First-principles data

Co₂CuHf (space group P4/mmm, tetragonal), on the lattice of HfRh2Cu; MACE-MPA-0 (machine-learned potential); minimum optical phonon frequency ω_min at the Γ point (imaginary modes negative) 114.0 cm^-1
Al₄FeMn₃ (space group P4/mmm, tetragonal), +3% biaxial strain in the (110) plane; r2SCAN meta-GGA (remark: doubtful: the cell isn't fully relaxed); net spin moment 1.27 μB per atom
ordered Cd₀.₇₅Hg₀.₂₅Se₀.₂₅Te₀.₇₅ (space group R3m, rhombohedral); r2SCAN meta-GGA; ΔH_f -0.50 eV atom⁻¹
Ga3AlSb2As2 (space group Fmm2); r2SCAN meta-GGA; conduction-band effective mass 0.14 m0
BC₃Zr₃ (space group P4/mmm, tetragonal); PET-OMAD-S (machine-learned potential); bulk modulus B 192 GPa
AlAs₂B (space group Pmm2, orthorhombic); r2SCAN meta-GGA (remark: without LO-TO splitting); maximum zone-center phonon frequency (no LO-TO splitting) 620 cm^-1
AlNbV (space group Imma, orthorhombic); HSE06 hybrid DFT (remark: doubtful: it includes the strain energy of another functional's geometry); ΔH_f -0.27 eV atom⁻¹
BrNaO₆Ra₂ (space group Fm-3m, cubic); HSE06 hybrid DFT; calculated minimum direct energy gap 2.859 eV
AgPdY₂ (space group P4/mmm, tetragonal); optPBE-vdW (remark: without LO-TO splitting); maximum zone-center phonon frequency (no LO-TO splitting) 165 cm^-1
IrPtSi (space group P4/nmm, tetragonal); MACE-MPA-0 (machine-learned potential) (remark: without LO-TO splitting); maximum zone-center phonon frequency (no LO-TO splitting) 475 cm^-1
AuLaSn (space group P6₃mc, hexagonal), -2% biaxial strain in the (0001) plane; r2SCAN meta-GGA (remark: without LO-TO splitting); maximum zone-center phonon frequency (no LO-TO splitting) 168 cm^-1
Br₄Na₂Pb (space group Cmmm, orthorhombic); DFT (PBEsol); conduction-band effective mass 0.53 m0
ZrSc2Al9 (space group P-3m1); MS-B86bl; calculated bandgap 0.00 eV
AlInMgSe₄ (space group I-4, tetragonal); DFT (PBEsol); conduction-band effective mass 0.19 m0
AlNi₃ (space group Fm-3m, cubic); DFT (PBEsol) (remark: without LO-TO splitting); maximum zone-center phonon frequency (no LO-TO splitting) 333 cm^-1
NiAs-type BeSe; r2SCAN+D3(BJ); calculated bandgap 0.73 eV [lab value: BeSe (F-43m): band gap = 4.0 eV]
TaN (space group P-62m); DFT (PBEsol); electronic density of states near the Fermi level (within about 0.2 eV) 0.097 states/eV per atom
CaMg₃Se₄ (space group Cm, monoclinic), -3.6% uniaxial strain along [010], other dimensions held; DFT (PBEsol); strain energy per atom 7.009 meV per atom; stress along the uniaxial loading direction (positive for tension) -2.270 GPa
P₂RuSc₆ (space group P-62m, hexagonal); r2SCAN meta-GGA; a 7.194 Å; unit cell dimension c 3.863 Å; mass density 4.151 g/cm^3; average nearest-neighbor distance 2.754 Å
Hf3Zn2Ga (space group P-3m1); HSE06 hybrid DFT; calculated bandgap 0.00 eV
CN₄Rb₄Si (space group C2/m, monoclinic); DFT (PBEsol) (remark: doubtful); harmonic mean of the directional hole effective masses 3.208 m0
BNbSe (space group R-3m, rhombohedral), +1.5% uniaxial strain along [1-100]; v2-sregTM; calculated bandgap 0.00 eV
PdSe₂ (space group P2₁/c, monoclinic), at 2 GPa; DFT (PBEsol); maximum distance from Se to its first-shell neighbors 2.512 Å; volume change -4.536 %
MgNiP (space group P63/mmc); SCAN; electronic density of states near the Fermi level (within about 0.2 eV) 0.505 states/eV per atom
rutile SnO2 (space group P42/mnm), -1.5% uniaxial strain along [110]; rigid-ion Morse (force field); strain energy per atom 3.358 meV per atom; stress along the uniaxial loading direction (positive for tension) -6.099 GPa
S₄TiV (space group P2/m, monoclinic); HSE06+D3(BJ); cell volume per atom 17.3 A^3/atom
Al₂Ti₃ (space group R-3m, rhombohedral); WC; net spin moment 0.17 μB per atom
HfTe (space group I41md); r2SCAN meta-GGA; max. Γ phonon freq. (computed cell) 192.9 cm^-1
Hf₂N₂Se (space group Immm, orthorhombic); DSH; calculated minimum direct energy gap 3.071 eV
AlGePS (space group P3m1, trigonal); AFQMC; E_coh 4.111 eV atom⁻¹
LaO2 (space group Amm2); PET-OMat-S (machine-learned potential); κ_l,avg (300 K) 7.698 W/m-K; mean phonon thermal conductivity κ_ph at room temperature, excluding phonon-isotope scattering 7.704 W/m-K
ordered Sc₀.₂₅In₀.₂₅Al₀.₅N (space group C2/m, monoclinic); r2SCAN meta-GGA (remark: without LO-TO splitting); maximum zone-center phonon frequency (no LO-TO splitting) 675 cm^-1